Calculated properties

tetragonal Mg2SeS [P4/mmm]; HSE06@PBE; theoretical band gap Eg: 3.08 eV
zinc-blende GaAs [F-43m], (110) surface plane, 12.1 Å thick film; PBE+D3(BJ); theoretical band gap Eg: 0.88 eV; vs measured: bulk GaAs (cubic, F-43m): band gap 1.42 eV (direct)